Simulation summary

According to PBEsol on HSE06 geometries, the complex formed by Si on the C site and vanadium replacing Si in 4H-silicon carbide in No. 186 (4H polytype, q = +2, S = 1/2, C(h)–Si(h) pair, ≈Cs point group) has a summed spin population Σρ(C) of 0.15 electrons, a summed spin population Σρ(Si) of 0.12 electrons and a summed spin population Σρ(V) of 0.73 electrons.